| Compound | Space group | System | Functional | Remark | Result |
|---|---|---|---|---|---|
| freestanding (001)-oriented HfO2 thin film 6 cation layers thick, cut from the ferroelectric orthorhombic Pca2_1 phase | - | polar along c, 1×2 in-plane supercell, 2 ion pairs adsorbed (OH⁻ on the positive side, H⁺ on the negative side), 2 substitutional scandium on hafnium sites and 1 oxygen vacancy per 52 Å² supercell, dopants in the cation plane nearest the positive polar surface | one-shot HSE06 on r²SCAN+rVV10 orbitals and geometries | not checked against measurements; sensitive to the arrangement of H; the k-mesh can miss a band edge | ionisation energy of the positively polarised face 7.40 eV; ionization energy of the negative polar surface 6.39 eV; electron affinity (positive polarization face) 2.34 eV; Eea (negatively polarised face) 1.32 eV; computed electronic band gap (counting any surface states) 5.1 eV |
| gaseous tris(diethylamido)gallium (Ga(NEt2)3) | - | Ga atom (bonded to 3 N), free gas-phase molecule | r²SCAN+rVV10 | - | Ga–N bond length 1.83 Å |
| a-Si2N2O surface with 1.7 NH2 nm⁻², 3.4 OH nm⁻² and 3.4 NH nm⁻² | - | reaction O-H* + HfCp(NMe2)3 → O-Hf(C5H5)(NMe2)2* + HNMe2 (HfCp(NMe2)3 = (cyclopentadienyl)tris(dimethylamido)hafnium), 1.18 nm² surface unit cell, gas-phase pressure of 10 Pa | transition-state theory on optB88-vdW//r²SCAN+rVV10 | r2SCAN+rVV10 missed its lab check on sticking probabilities; its edge-sharing tetrahedra may be unusually reactive; one patch of a glass that a learned potential made; the slab has a lower form | lg(r_net / s⁻¹) per site, competing pathways excluded, T = 150 °C 4.1; lg(r_net / s⁻¹) per site, competing pathways excluded, T = 250 °C 4.1; lg(r_net / s⁻¹) per site, competing pathways excluded, T = 350 °C 4.0; lg(r_net / s⁻¹) per site, competing pathways excluded, T = 450 °C 3.8 |
| bare Mo(110) slab | - | dichlorobis(cyclopentadienyl)hafnium adsorbed, 1.12 nm² surface unit cell, gas-phase pressure of 10 Pa | transition-state theory on rev-vdW-DF2//r²SCAN+rVV10 | this method missed its lab check on desorption | log10 θeq of the intact molecule at 250 °C, neglecting reactions 0.0 |
| Ge | - | N_Ge–H_i pair, C_3v configuration in the 0 charge state, lattice constants fixed at measured values | PBEsol | - | length of the H–N bond at the defect center in a supercell of 64 lattice sites with single-k-point sampling 1.071 Å |
| dissociation step Mo(NH3)F5(ad) → MoF5(ad) + NH3(ad) on β-Mo2N(001) with mixed Mo/N termination | - | - | optB88-vdW//rev-vdW-DF2 | this method puts whole depositions too far uphill; the program warned about an electronic state | reaction energy at infinite separation of the adsorbed species -1.47 eV |
| inward diffusive transport of Si at the mixed Al–Ni termination of NiAl(110) | - | 1.4 Si atoms/nm², from its most stable site on the surface to that 2.15 to 4.3 Å deep | RPBE + harmonic transition-state theory on rescaled rev-vdW-DF2 geometries and vibrations | not checked against measurements | log₁₀ rate constant (s⁻¹) at 200 °C -27.6; log₁₀ rate constant (s⁻¹) at 300 °C -20.7; log₁₀ rate constant (s⁻¹) at 400 °C -15.8 |
| monoclinic HfO2 | - | Rh_i center, N↑ − N↓ equivalent to 0 μB at q = +3 and 1 μB at q = +2 | DD-r²SCAN | - | trap level Et − Ev (3+/2+) 1.63 eV; trap depth Ec − Et (3+/2+) 4.95 eV |
| WF6 adsorbed on a free monolayer of MoS2, with one top S in 16 missing | - | coverage 0.72 per nm², intact | ωB97M-V//r²SCAN+rVV10 | not checked against measurements | adsorbate binding energy Eb (more negative = stronger binding) -0.35 eV |
| AlMe2Cl on clean IrO2(110) | - | coverage 0.83 × 10¹⁴ cm⁻², molecular state | vdW-DF2 | the same calculation in r2SCAN+rVV10 missed its lab check; the thin slab distorts; at best metastable, as a reacted form is lower in r2SCAN+rVV10 | energy of adsorption from one-half of an isolated [(CH3)2AlCl]2 molecule -2.28 eV |
| amorphous In-Ga-Zn oxide (In:Ga:Zn = 3:1:1) | - | H atom (of a hydroxyl; nearest O at 0.973 and 2.11 Å; its O has Zn at 2.01 Å (which has 4 O), In at 2.13 Å (6 O), In at 2.63 Å (5 O)) at interstitial H (charge -1; as a hydroxyl; nearest metals In at 2.5 Å, Zn at 2.7 Å, In at 2.7 Å, In at 2.8 Å and In at 3.1 Å) | r²SCAN | such values missed their lab check, which had only other elements; a learned potential made the glass; it may ionize in a larger cell; metals trap two of the electrons, and in HSE06 such forms are almost never as stable as charge +1; includes a lasting rearrangement of the glass | ²H quadrupolar coupling constant (C_Q) 0.276 MHz; electric field gradient asymmetry parameter 0.09 |
| conversion of aqueous [Sn(H2O)5]²⁺ to [Sn(NH3)(H2O)5]²⁺ by uptake of one NH3 | - | - | PBE0-D3(BJ)/SMD//B3LYP-D4 with no outer waters | the same calculation in ωB97M-V/SMD missed its lab check; the method's mean absolute error on like measurements is 8.8 log units | log K for binding at 25 °C 5.5 |
| Cl-adsorbed β-Si3N4(10-10) (6.0 atoms/nm² added to the pristine surface) | - | A = 1.32 nm² per surface cell | r²SCAN+rVV10 | a rebuilt layer, which a real surface needn't reach | mean net atomic charge (Bader) before modification, surface Si that gains 1 added Cl neighbours 3.12 e; mean Bader charge of surface Si bonded to 1 added Cl, after modification 3.17 e; starting mean length of the surviving Si–N back bonds at surface Si to which 1 added Cl will be bonded 1.666 Å; mean bond distance from surface Si carrying 1 added Cl to its back-bonded N neighbours, intact bonds, after modification 1.734 Å |
| anatase TiO2 co-doped with 2 In and 2 Sb on Ti sites per 8 formula units | - | lowest in energy of the arrangements tried, cell shape and volume relaxed, space group P2221, parent anatase cell axes with a ≤ b | PBEsol on r²SCAN+rVV10 geometries | not checked against measurements | average a-axis dynamical effective charge of antimony 5.83 e; mean antimony dynamical effective charge along the b axis 5.83 e; average Born effective charge of Sb along the c axis 4.84 e; average a-axis dynamical effective charge of oxygen -2.53 e; mean oxygen dynamical effective charge along the b axis -2.53 e; average Born effective charge of O along the c axis -2.36 e |
| gaseous NbOCl2⁺ | - | cation of: dichlorooxoniobium | ωB97M-V//ωB97X-D3(BJ) | - | spin multiplicity of the ground state 1 |
| the aqueous equilibrium [NbO(OH)3(H2O)2] + H4SiO4 ⇌ [NbO(H3SiO4)(OH)2(H2O)2] + H2O | - | ligand, in any protonation state: silicate | LC-ωPBE-D3(BJ)/SMD//B3LYP-D4 with no outer waters | not checked against measurements, and ωB97M-V/SMD's mean absolute error on binding constants is 8.1 log units | log_10 K (25 °C) 3.3 |
| gas-phase reaction Zr(NMe2)3(Me-amd) → Zr(NMe2)3 + Me-amd | - | Me-amd: N,N'-dimethylacetamidinato | a collision-limit estimate on ωB97M(2)//PBE0-D3(BJ) | not checked against measurements | upper bound on log10(k∞/s⁻¹) at 200 °C -30.2; upper bound on log10(k∞/s⁻¹) at 300 °C -21.5; upper bound on log10(k∞/s⁻¹) at 400 °C -15.3 |
| Al | Fm-3m | Cu-S complex (substitutional Cu and off-center substitutional S on two Al sites), 108-atom host supercell | r²SCAN | this method missed its lab check on indium's pairs in Cu and Ag; may include binding to the vacancy beside S; may not be converged with the k-mesh | binding energy Eb in the most energetically favorable arrangement identified (positive values indicate attraction) 0.121 eV |
| gas-phase abstraction Ru(PhEt)(chd) + H → Ru(cyclo[CH2CHCHCHCHCH])(PhEt) + H2 | - | PhEt: ethylbenzene, chd: 1,3-cyclohexadiene | ωB97M-V//ωB97X-D3(BJ) | this method missed its lab check on activation energies | activation enthalpy ΔH‡ at 298 K for the doublet pathway from isolated reactants 11.1 kJ mol⁻¹ |
| wurtzite AlN with Sc on 8.33% of the cation sites | - | (0001) film at +3% biaxial strain, one quasi-random Al44Sc4N48 cell, single domain | r²SCAN+rVV10 | not checked against measurements | C11 331 GPa; C12 108 GPa; C13 113 GPa; C33 245 GPa; C44 129 GPa |
| La2Zn5Sn | Cmcm | geometry optimized at the r²SCAN level, axis convention a < c < b | r²SCAN + spin-orbit coupling | - | ballistic conductance per unit area across the (001) plane 0.249 ×10¹⁵ S/m²; ballistic conductance per unit area across the (100) plane 0.355 ×10¹⁵ S/m²; ballistic conductance per unit area across the (010) plane 0.193 ×10¹⁵ S/m²; ballistic conductance per unit area across the (110) plane 0.348 ×10¹⁵ S/m²; ballistic conductance per unit area across the (101) plane 0.339 ×10¹⁵ S/m²; ballistic conductance per unit area across the (011) plane 0.241 ×10¹⁵ S/m² |
| gas-phase reaction AlMe3 + H2S → AlMe2(SH) + CH4 | - | - | CCSD(T)//PBE0-D3(BJ) | not checked against measurements | ΔrH(298 K) -122.7 kJ mol⁻¹ |
| gaseous Cu(NH2) | - | name: amidocopper | ωB97M-V without VV10//ωB97X-D3(BJ) | not checked against measurements | mean static electronic polarisability 5.93 Å^3 |
| Ge in place of Al at the 180° domain wall on (10-10) in wurtzite AlN | - | the zigzag inversion boundary IDB*, charge +1, one defect per 185 Å² of wall, wall moving held flat | PBEsol on r²SCAN+rVV10 geometries | not checked against measurements | domain-wall motion barrier without the defect, for the same wall area 5.594 eV |